[a collision-limit estimate on PBE0-D3(BJ)] gas-phase reaction IrCl → Ir + Cl (remark: not checked against measurements; spin-orbit coupling is treated only roughly): log10 of an upper bound on the high-pressure rate constant in s⁻¹ (200 °C) = -22.3, log10 of an upper bound on the high-pressure rate constant in s⁻¹ (300 °C) = -15.8, log10 of an upper bound on the high-pressure rate constant in s⁻¹ (400 °C) = -11.2
[HSE06 hybrid DFT] 4H-SiC, phosphorus replacing carbon (PC), on the 2a site with 4 Si neighbours at a mean 1.89 Å, with the pure elements as reservoirs (remark: not checked against measurements): formation energy with Fermi level in mid gap = 1.70 eV, most stable charge with Fermi level in mid gap = 1 e, formation energy with Fermi level at valence band top (charge +1) = 0.13 eV, formation energy with Fermi level at valence band top (charge 0) = 3.22 eV
[rev-vdW-DF2] Ti(C10H19BN)Cl3 in solid form, molecular crystal, space group P21/c, 4 formula units per primitive cell: mean Ti-Cl bond length = 2.250 Å, mean Ti-B bond length = 2.524 Å, mean Ti-C bond length = 2.339 Å, mean Ti-N bond length = 2.338 Å, shortest intermolecular Cl-H contact = 2.59 Å, shortest intermolecular Cl-C contact = 3.43 Å
[r2SCAN meta-GGA] Co segregant at the Ti-terminated Ir(111)/TiN(111) coincidence interface, substituting on the most open Ir site, one solute atom per 1.02 nm², matched at 16:13 surface cells, rotated by 13.9°, TiN strained by 0.8% and 0.8% (remark: not checked against measurements; an idealized interface, with no sites tried inside the TiN): segregation energy from a substitutional site in bulk Ir (negative if bound) = 0.36 eV
[PBE0-D3(BJ)//ωB97X-D3(BJ)] the gas-phase ion-pair formation e⁻ + ZrMe → Zr⁺ + CH3⁻ + e⁻ (remark: not checked against measurements; a ground state's spin is unsure; an atom's spin-orbit lowering may be too small): thermochemical threshold energy at 0 K = 9.14 eV
[r2SCAN+rVV10 with HSE06 band edges] cristobalite-like germanium diselenide (#122), gadolinium at the germanium position (remark: this method missed its lab check): highest stable charge = 1 e, lowest stable charge = -1 e
[rev-vdW-DF2//r2SCAN+rVV10] a-TiO2 with a surface OH coverage of 4.1 per nm², reaction [C4H9S]* + Hf(NMe2)4 → NMe2* + [C4H9S]Hf(NMe2)3 (Hf(NMe2)4 = tetrakis(dimethylamido)hafnium) at a full inhibitor layer of butanethiol (bound by BuSH + OH* → C4H9S* + H2O; 2.7 per nm²), 1.46 nm² cell (remark: not checked against measurements; one patch of a glass that a learned potential made): reaction energy (from the separated reactants to the separated products) = 0.14 eV
[r2SCAN+rVV10//rev-vdW-DF2] MoBr4* → MoBr3* + Br* on the Si-terminated Mo3Si(110) surface (remark: this method puts whole depositions too far uphill): reaction energy (each species adsorbed separately) = -0.58 eV
[HSE06 on r2SCAN geometries] low-density a-InGaZnO4 (ρ = 4.75 g/cm³), H atom (neighbours Ga at 1.61 Å (which has 3 O), Zn at 1.74 Å (3 O); nearest O at 2.71 and 2.78 Å) at an O vacancy holding one H (charge -1; as H on metal; the missing O was bonded to 2 Ga and 1 Zn; nearest metals Zn at 1.7 Å, Ga at 1.7 Å, Ga at 2.9 Å, Ga at 3.5 Å and In at 3.8 Å) (remark: such values missed their lab check, which had only other elements; a learned potential made the glass; metals trap two of the electrons, and in HSE06 such forms are almost never as stable as charge +1): quadrupole coupling C_Q of ²H = 0.083 MHz, field-gradient asymmetry η = 0.24
[DFT (PBEsol)] otherwise hydrogen-covered silicon (110) face, band of the Ge-H stretch of GeH bonded to Ge and two Si (one mode per cell) at the reacting site before the step GeH3* → GeH* + H2(g) (at two bonded surface atoms (Ge-GeH3 and Ge-H)), 1.3 nm² cell: mean length of the stretching bonds = 1.549 Å
[r2SCAN meta-GGA] monoclinic (P21/c) ZrO2 with Ge on 6.25% of the cation sites, clamped to the polar phase's (111) plane at -1% biaxial strain, in its own lowest orientation, one quasi-random Zr30Ge2O64 cell (remark: not checked against measurements; the monoclinic phase is strongly distorted): energy relative to the polar Pca21 film = -13.5 meV per formula unit
[r2SCAN + T-matrix and Boltzmann transport] zinc-blende BP (F-43m, cubic), antimony replacing boron (SbB), neutral, 1e20 defects/cm³ (remark: this method missed its lab check; rough, as its electronic state depends on the k-points): mean phonon-defect scattering rate from the force-constant change alone (1.5 THz) = 0.27 ns⁻¹, mean phonon-defect scattering rate from the force-constant change alone (2 THz) = 0.98 ns⁻¹, mean phonon-defect scattering rate from the force-constant change alone (3 THz) = 13 ns⁻¹, mean phonon-defect scattering rate from the force-constant change alone (4 THz) = 260 ns⁻¹, mean phonon-defect scattering rate from the force-constant change alone (6 THz) = 66 ns⁻¹, mean phonon-defect scattering rate from the force-constant change alone (8 THz) = 120 ns⁻¹
[r2SCAN+rVV10] wurtzite CoO(0001) with 5.7 bridging OH per nm² (a model of native cobalt oxide), reaction [C6H6N]* + Hf(NMe2)4 → NMe2* + [C6H6N]Hf(NMe2)3 (Hf(NMe2)4 = tetrakis(dimethylamido)hafnium) at a full inhibitor layer of aniline (bound by aniline + OH* → C6H6N* + H2O; 3.6 per nm²), less one molecule per cell,, 1.40 nm² cell (remark: not checked against measurements; a higher saddle may lie on the way; from a constrained structure, not a true saddle; the products lie above the transition state; the top may be a constrained point on the way into the layer): transition-state energy (relative to the separated reactants) = -0.56 eV
[r2SCAN+rVV10] short-circuited SrVO3/PbZr0.5Ti0.5O3/SrVO3 (001) capacitor with a tetragonal P4mm film and VO2-terminated electrodes, 17 cation planes thick, ending in PbO, ordered alloy, cubic perovskite SrVO3 strained to fit the film, abrupt single-domain model (remark: not checked against measurements; a band edge is near the Fermi level in r2SCAN+rVV10, so carriers may spill into the film): out-of-plane polarization in the film's middle as a share of the bulk's = 89 %
[PBEsol at r2SCAN's lattice] quartz (SiO2) (P3_221, trigonal), fluorine interstitial defect next to fluorine replacing oxygen (F_i–F_O), charge 0, C1 symmetry, local vibrational mode: the highest of 2, mainly a stretch of Si-F, in a phonon gap (remark: its lab check passed, but had no case like this): harmonic wavenumber = 916 cm-1
[RPBE on rescaled r2SCAN geometries] MoP (P-6m2, hexagonal), freestanding 0.63-nm-diameter nanowire oriented along the [10-10] direction, 12 atoms per repeat, as Mo6P6 (remark: not checked against measurements; partly reconstructed from the ideal cut): excess energy over the bulk crystal (0 K) = 1.077 eV/atom, excess energy per nominal surface area (0 K) = 1.85 J/m²
[r2SCAN ΔSCF on r2SCAN+rVV10 geometries] bare Al(111), surface Al atom (bonded to 10 Al, and to Mo of the adsorbate; 2.2 Å below the adsorbate-free surface's top heavy atom) beside the adsorbed product of the step MoO2Cl* → MoO2* + Cl* (earlier: MoO2Cl2 dissociates at its bond to Cl), coverage 0.91 per nm² (remark: its lab check passed, but had no case like this; the product may have lower forms): core-level Al 2p3/2 binding energy (from the Fermi level, calibrated to one measured line) = 72.52 eV, core-level Al 2p3/2 binding-energy shift (relative to the substrate's own line) = -0.13 eV, initial-state part of the Al 2p3/2 shift (relative to the substrate's own line) = -0.19 eV, final-state (screening) part of the Al 2p3/2 shift (relative to the substrate's own line) = 0.06 eV
[r2SCAN-D4/SMD//B3LYP-D4] Ga-O bond breaking by H2O2(aq), without O-O scission, in Ga2O3 modeled as a GaF2(H2O)-OGa(OH)2(H2O) cluster, 3 further explicit waters, etchant at 1 mol/L, a path on which the metal first binds the new group (remark: this method missed its lab check; the metal has fewer neighbors than in many solids, so may react far more easily than its film; the metal may hold too few waters; ωB97M-V's barriers on metals are below measured ones; forms with a further bridge, which can be much lower, were left out): Gibbs energy barrier at 25 °C (largest rise from the reactants or any minimum reached first) = 42.0 kJ/mol, log10 of the Eyring rate per bond in s⁻¹ (25 °C, 1 mol/L of etchant) = 5.4
[transition-state theory on PBE0-D3(BJ)] the gas-phase reaction ZnH(iPr) → ZnH2 + propene (remark: not checked against measurements): log10 of the high-pressure rate constant in s⁻¹ (200 °C) = -6.8, log10 of the high-pressure rate constant in s⁻¹ (300 °C) = -3.2, log10 of the high-pressure rate constant in s⁻¹ (400 °C) = -0.8
[ωB97M-V/C-PCM//B3LYP-D4] aqueous oxidation of the Si-Si bond of Si(OH)-Si under the dimer of a nine-atom cage cut from Si(100) and capped with H (a cluster model of silicon) by H2O2, 3 further explicit waters, etchant at 1 mol/L, multistep oxidation (remark: this method missed its lab check): Gibbs energy barrier at 25 °C (largest rise from the reactants or any minimum reached first) = 97.7 kJ/mol, log10 of the Eyring rate per bond in s⁻¹ (25 °C, 1 mol/L of etchant) = -4.3
[DFT (PBEsol)] In-substituted GaN in the zinc blende structure, with an In cation site fraction of 16.7%, stress-free, one quasi-random Ga40In8N48 cell (remark: not checked against measurements): energy relative to the wurtzite phase = 12.5 meV per formula unit
[ωB97M(2)//PBE0-D3(BJ)] the gas-phase reaction BCl2(OMe) → BHCl2 + HCHO (remark: not checked against measurements): reaction enthalpy at 298 K = 222.1 kJ/mol
[DFT (PBEsol)] Cu at the Σ9 (221)[1-10] symmetric tilt grain boundary in fcc Rh, 1.15 solute atoms per nm² (remark: the same calculation in r2SCAN missed its lab check): segregation energy from its most stable site in bulk Rh (negative if bound) (most stable site) = -0.13 eV
[r2SCAN-D4/SMD//B3LYP-D4] aqueous-phase reaction of F⁻ with SiH2(OH)-SiH(SiH3)2 (Si cluster model) that breaks the Si-Si bond, 3 further explicit waters, etchant at 1 mol/L, associative path (remark: this method missed its lab check): Gibbs energy barrier at 25 °C (largest rise from the reactants or any minimum reached first) = 34.9 kJ/mol, log10 of the Eyring rate per bond in s⁻¹ (25 °C, 1 mol/L of etchant) = 6.7
[RPBE] Zn at the coincidence interface of Ru(0001) with Al-terminated α-Al2O3(0001), one solute atom per 0.76 nm², matched at 3:1 surface cells, rotated by 30°, Al2O3 strained by -1.6% and -1.6% (remark: not checked against measurements; an idealized interface, with no sites tried inside the Al2O3; the cell's two interfaces act on each other across the thin layer): segregation energy from a substitutional site in bulk Ru (negative if bound) (most stable site) = -0.83 eV
[rev-vdW-DF2//r2SCAN+rVV10] AlN(0001), with NH2 on three in four of the top Al atoms and NH3 on the rest, reaction Ru(cymene)(chd) → Ru(cymene)* + chd (Ru(cymene)(chd) = (1,3-cyclohexadiene)(p-cymene)ruthenium), 1.00 nm² cell (remark: not checked against measurements; crowded by its periodic images; the polar slab has an unscreened field): reaction energy (from the separated reactants to the separated products) = 1.93 eV
[r2SCAN with HSE06 band edges] BN (F-43m), Zr on B's site (remark: not converged with the cell's size; less sure for a partly filled d or f shell; the host's gap may be too narrow; this method missed its lab check): transition level above valence band (+1/0) = 4.87 eV, transition level below conduction band (+1/0) = 0.92 eV
[TASK] Sn on In's site with added H near the interface of amorphous HfO2 on amorphous In2O3, 0.3 Å into the amorphous In2O3 from interface 1 (remark: one site in one model; a metastable level in HSE06; the glass itself may hold the carrier; the same calculation in HSE06 missed its lab check): transition level above valence band of amorphous In2O3 (+1/0) = 1.80 eV
[r2SCAN with HSE06 band edges] Y3Al5O12 garnet, zirconium replacing aluminum (ZrAl), on the 16a site with 6 O neighbours at a mean 1.92 Å (remark: a further charge may be stable; this method missed its lab check): highest stable charge = 1 e, lowest stable charge = 0.00 e
[RPBE//rev-vdW-DF2] CCHCHCCCHC/Ir(211) adsorption system (remark: the same calculation in rev-vdW-DF2 missed its lab check): formation energy (against CH4(g) and H2(g)) = 9.61 eV
[rev-vdW-DF2//r2SCAN+rVV10] clean (111) surface of copper, reaction Ru(tmm)(CO)3 → Ru(tmm)(CO)2* + CO* (Ru(tmm)(CO)3 = tricarbonyl(trimethylenemethane)ruthenium) at a full inhibitor layer of acetylacetone (enol) (bound by Hacac → C5H7O2* + ½ H2; 2.7 per nm²), 1.48 nm² cell (remark: not checked against measurements; the inhibitors move aside, over an unknown barrier): reaction energy (from the separated reactants to the adsorbed products) = -0.25 eV
[LAK on r2SCAN geometries] amorphous In-Ga mixed oxide with a molar In-to-Ga ratio of 3:1, O atom (bonded to 3 In and 1 Ga at 1.84 to 2.28 Å), defect-free, quenched sample 3 (remark: such values missed their lab check; a learned potential made the glass): quadrupole coupling C_Q of ¹⁷O = -2.84 MHz